Simulation summary

monoclinic ordered Ge0.5Si0.5O2 [Pc, monoclinic], B(Si), 1 in every 4 substituted; LDA; unit-cell edge length a: 4.871 Å; b-axis lattice constant: 4.944 Å; c: 8.318 Å; average distance from the impurity site to the 4 nearest atoms: 1.449 Å; ΔV/V (per-atom volumes): -6.276 %
tetragonal YPbPS [P4/mmm, tetragonal]; PBEsol; lowest zone-centre optic mode frequency (negative when imaginary): 59.95 cm^-1
Ta4ZnNiSe10, freestanding sheet; PBE (remark: doubtful); E_vac − EF: 4.72 eV
PtPdGe2 [Pmc21]; PET-OMAD-S (machine-learned potential); mean atomic volume: 16.0 Å³ per atom